Computed values

| Crystal | Case | Theory | Remark | Solute segregation energy, referenced to a substitutional site in bulk Ru (negative values favour segregation) [eV] |
|---|---|---|---|---|
| In at the hcp Ru Σ7 (21-30)[0001] symmetric tilt GB | one solute per 0.61 nm² of GB, occupying the Ru site that is most compressed | r²SCAN | this method missed its lab check | -0.38 |